Simulation summary

Q: What does r2SCAN+rVV10 give for CaAl12O19 (P63/mmc)?
A: The shear elastic modulus is 121 GPa and the Young's modulus is 307 GPa.